[DFT (PBEsol)] trigonal Ga3RuY3Ge2 (P31m), neutral Y vacancy defect (Vac(Y)), 27-atom host supercell, chemical potentials taken from the elemental phases: energy of formation = 3.65 eV
[DFT (PBEsol)] BaSrHgSn (F-43m), Si substituting for Sn, 1 in 8: substitution energy = 0.95 eV
[r2SCAN+rVV10] tetragonal RuCaO4 (I41): maximum local spin moment = 0.905 μ_B
[DFT (r2SCAN)] IrRhCoCu (P3m1): calculated electronic band gap = 0.00 eV